## AsSe2 (C2), Se vacancy, site 4c at 0.03 0.28 0.93
r²SCAN+rVV10 with HSE06 band edges results
remark: further charges may be stable; From another starting structure this defect rearranged the whole cell, so a lower form exists, its energies are upper limits, and its levels may be wrong
(0/+2) CTL above the VBM: 0.07 eV
(0/+2) CTL below the CBM: 1.69 eV
(-2/0) CTL above the VBM: 1.25 eV
(-2/0) CTL below the CBM: 0.52 eV

## Ta$_2$AlO$_6$(001) (P4$_2$/mnm), top layer TaO$_2$, then AlO$_2$
r2SCAN meta-GGA results
tensile surface stress τ averaged over in-plane directions: -0.1 N/m

## La2ZnO4 (C2/m), (001) surface, ending in O over La
r2SCAN meta-GGA results
computed surface band gap: 3.57 eV

## hexagonal lanthanum sesquioxide (P-3m1), As interstitial migration, 1- charge state
HSE06 hybrid DFT results
remark: The lowest form's or the saddle's largest moves, in the smaller cell and then in HSE06, add up to over 0.8 Å, so HSE06's value is less sure
E$_{mig}$ within the (0 0 1) plane: 0.47 eV

## Zn2GeSiN4 (P21), Eu on Zn's site, site 2a at 0.08 0 0.37
r²SCAN with HSE06 band edges results
number of unpaired electrons per defect of charge +1: 6
number of unpaired electrons per defect of charge 0: 7

## rock-salt tantalum(III) nitride, zinc dissolved at low concentration
r2SCAN meta-GGA results
remark: it replaces Ta; with a chemical potential of -0.6 eV for the replaced atom
solution energy relative to the elemental solute: 0.16 eV

## Ir$_2$Ni(011) (Immm), top layer Ir, then Ir and, on the other side, top layer Ni, then Ir
r2SCAN meta-GGA results
mean specific surface energy: 2.73 J/m^2
directionally averaged mean tensile surface stress f: 1.9 N/m

## Sr3Al2P4 (C2/c), Mg on Al's site, in the growth that favours it most
r²SCAN with HSE06 band edges results
remark: further charges may be stable
formation energy (charge +1, Fermi level at VBM): 1.09 eV
formation energy (charge 0, Fermi level at VBM): 1.08 eV
formation energy (charge -1, Fermi level at VBM): 1.23 eV